First-principles data

According to DFT (PBEsol), BaV2As2 (I4/mmm) has a net magnetic moment μ of 0.00 μB per atom.
At the DFT (PBE) level, In4SiS4 (P-421c) shows a V/N of 29.8 Å^3/atom.
At the DFT (r2SCAN) level, AlCrVTe4 (Pmc21, No. 26) (remark: the magnetic order is undecided) shows a net magnetic moment μ of 0.43 μB per atom.
At the DFT (r2SCAN) level, KAg6F3 (R-3m, No. 166) (spin polarisation off) shows a density ρ of 6.87 g cm⁻³, a cohesive energy (E_coh) of 3.12 eV/atom and a Fermi-level density of states of 0.146 per eV per atom.
According to DFT (r2SCAN), CuMnCr2O6 (P1) has a net magnetic moment μ of 0.80 μB per atom.
At the r²SCAN+U level, BaNd2NiO5 (Immm, No. 71) (remark: 4f moments left out) shows a net magnetic moment μ of 0.00 μB per atom.
At the DFT (r2SCAN) level, Ta5W4Sn (R-3m, No. 166) shows a density ρ of 16.86 g cm⁻³, a cohesive energy (E_coh) of 7.54 eV/atom and a Fermi-level density of states of 0.64 per eV per atom.
At the DFT (r2SCAN) level, Li3Mn(CN2)N (P4/nmm, No. 129) shows a V/N of 10.9 Å^3/atom.
At the DFT (r2SCAN) level, K2CoMnO4 (P4mm, No. 99) shows a net magnetic moment μ of 0.50 μB per atom.
According to DFT (r2SCAN), U3ZrN4 (Pm-3m, No. 221) has a calculated energy band gap of 0.00 eV.
At the PBE+U level, FeVO4-II shows a calculated smallest direct gap of 1.91 eV. In the lab, FeVO4 (P-1) shows an optical gap of 2.1 eV.
According to DFT (r2SCAN), LiNbN2 (R-3m, No. 166) has a formation enthalpy of -1.10 eV/atom.
According to r²SCAN+rVV10, KAg2BaTe4 (I4mm, No. 107) has a formation enthalpy of -0.87 eV/atom.
At the r²SCAN+D4 level, SiH2F2·H2O (P21) shows a calculated energy band gap of 6.99 eV.
According to hybrid DFT (HSE06), RbAgTe (Pmma, No. 51) has a calculated smallest direct gap of 2.02 eV.
According to DFT (r2SCAN), Na2S2O7 (C2, No. 5) has a density ρ of 1.89 g cm⁻³, an energy relative to competing phases of 53 meV atom⁻¹ and a cohesive energy (E_coh) of 4.24 eV/atom. As measured, Na2S2O7 (P-1) has a density of 2.658 g/cm³.